Q: What does r²SCAN give for PtCu2Au (space group P4/mmm, tetragonal)?
A: The DOS(E_F) (with SOC) is 0.28 per eV per atom.